PET-OMAD-S (machine-learned potential) gives TiKRbCl6 [F-43m, no. 216] (under uniaxial strain of -0.5% in the [001] direction) a strain energy per atom of 0.027 meV atom⁻¹ and an applied uniaxial stress (σ > 0 for tension) of -0.068 GPa.
DFT-PBEsol gives a 2D sheet of SnHfTe4 a vacuum work function of 5.20 eV.
PBE+D3(BJ) gives a 2D sheet of ordered Ga0.5Al0.5Te (biaxial strain ε_∥ = -1.6%) (remark: doubtful) an ionization energy of 5.22 eV.
DFT-PBEsol gives RhPtO4 [Cmmm] (-0.75% uniaxial strain along [010]) a lattice constant a of 6.338 Å, a cell length b of 6.329 Å, a cell length c of 3.137 Å, a ρ of 9.555 g cm⁻³, an average nearest-neighbour interatomic distance of 1.955 Å and a shortest Rh–neighbor distance in the first coordination shell of 1.944 Å.